compound & space group & case & functional & remark & result \\
\hline
CsTlO$_{2}$ & No. 194 & - & DFT-r2SCAN & - & separation between the STH level and the top of the valence band 0.77 eV; hole self-trapping energy 0.23 eV \\
RuPS & No. 14 & - & DFT-r2SCAN & - & incompressibility 173 GPa \\
AlVO$_{4}$ & No. 2 & - & DFT-HSE06 & - & calculated band gap E$_{g}$ 4.8 eV \\
MnCoP & No. 62 & (100) facet & DFT-r2SCAN & - & work function φ 3.6 eV \\
Pb$_{5}$MgTi$_{2}$Nb$_{2}$O$_{15}$ & No. 8 & - & the study of doping limits (r2SCAN, against HSE06's band edges) & - & p-type Fermi level limit above E$_{v}$ 1.39 eV \\
KTbTe$_{2}$ & No. 166 & - & DFT-r2SCAN & - & lowest E$_{f}$ (antisite pair) 2.34 eV \\
La$_{3}$Ni & No. 62 & - & DFT-r2SCAN & - & shear modulus G 12 GPa; E 31 GPa \\
Pm$_{2}$InTe & No. 225 & - & DFT-r2SCAN & 4f moments left out; the magnetic order is undecided & largest atom-resolved magnetic moment 0.07 μB; spontaneous magnetization 0.01 T; absolute spin polarisation at the Fermi level 10 %; FM stabilisation energy against the most favourable competing order 1 meV per magnetic atom \\
ordered Hf$_{0.5}$Zr$_{4.5}$In & No. 123 & - & r2SCAN+rVV10 & - & shear modulus G 50 GPa; E 129 GPa \\
Ag$_{3}$AuTa$_{12}$O$_{32}$ & No. 16 & - & DFT-HSE06 & - & ΔE$_{f}$ -2.5 eV per atom \\
Ti$_{2}$Ta$_{3}$B$_{6}$ & No. 38 & (001) facet & DFT-r2SCAN & - & surface energy per unit area 3.4 J/m² \\
CaTa$_{2}$Ir$_{2}$ & No. 139 & - & DFT-r2SCAN & - & shear modulus G 59 GPa; E 158 GPa \\
Ba$_{11}$Sr$_{4}$CaO$_{16}$ & No. 139 & - & r2SCAN0 & - & calculated band gap E$_{g}$ 4.4 eV \\
ordered Hf$_{0.75}$Ti$_{0.25}$N & No. 166 & (01$\bar{1}$8) facet & DFT-r2SCAN & - & r2SCAN-calculated fluorine adsorption energy ΔE_F -2.919 eV \\
Bi$_{3}$O$_{2}$Se$_{3}$ & No. 139 & - & DFT-HSE06 & - & calculated band gap E$_{g}$ 0.9 eV \\
pyrite-type MgTe$_{2}$ & No. 205 & - & DFT-r2SCAN & - & shear modulus G 25 GPa; E 63 GPa \\